When scandium carbodiimide (Sc2(CN2)3) (space group R-3c, No. 167) is calculated with r2SCAN, of the electrons alone, at long wavelengths, the index of refraction is 2.079 and the Δn is 0.712.

We ran r2SCAN, of the electrons alone, at long wavelengths on actinium oxide (Ac2O3) (space group P-3m1, No. 164) and found that its index of refraction is 2.046 and its Δn is 0.011.